| Compound | System | Theory | Electronic density of states near the Fermi level (within about 0.2 eV) [states/eV per atom] | DOS spin polarization near E$_{F}$ [%] | Maximum atom-resolved spin moment [μ_B] |
|---|---|---|---|---|---|
| CuClBr | freestanding sheet | GGA-PBEsol | 1.113 | -76.32 | 0.455 |